formula & space group & case & theory & remark & result \\
\hline
lanthanum disilicide (LaSi2) & #141 & complex of one La atom on an Si site and one Si vacancy & r2SCAN & not checked against measurements; uses lower magnetic states in which it wasn't relaxed & migration volume in the basal plane 10.3 Å3; Vineyard attempt frequency in the basal plane 86 THz; unstable-mode frequency (magnitude) at the saddle point for a jump in the ab plane 2.9 THz \\
Si₂Ge≡Ge• centre near the SiO2/relaxed Si0.5Ge0.5(001) interface & - & 0.9 Å into the Si0.5Ge0.5 from interface 1, total charge +1, reaction: Ge-H + H on an anion → bare Ge + H2 & HSE06 & one path at one site in one model; the reactants have a lower arrangement; this method missed its lab check & reactant-state energy relative to the separated neutral dangling bond, H2 gas molecule and hole at the top of the Si0.5Ge0.5 valence band 0.18 eV \\